We ran r²SCAN+rVV10 on HgSn9Se18 (C2/m, monoclinic) and found that its volume is 26.9 Å³ per atom.